First-principles data

Within DFT-LDA, the Co-decorated Σ7(321)/[$\bar{1}$11] STGB in fcc-Cu (substituting for Cu, 4.18 solute atoms per nm²) (remark: the solute's site lies off the boundary plane) is found to have a magnetic moment at the Co solute site of 1.08 μ_B.